DFT results

- bare tetragonal W2N(001), of the β-Mo2N type versus amorphous HfO2 with 6.7 OH per nm², initial uptake of MoO2Cl2 with no inhibitor, precursor at 10 Pa: transition-state theory on optB88-vdW//r2SCAN+rVV10 (no better than guessing on published processes) (remark: r2SCAN+rVV10 missed its lab check on sticking probabilities; first steps on ideal surfaces, not a film's selectivity; one patch of a glass that a learned potential made; the slab has a lower form; this approach missed its lab check on selectivity; uptake on W2N(001) may be too high) log10 of the uptake rate on W2N(001) over that on HfO2 (250 °C) 0.0, log10 of the uptake rate on W2N(001) over that on HfO2 (400 °C) 0.0, log10 of the uptake rate on W2N(001) over that on HfO2 (550 °C) 0.1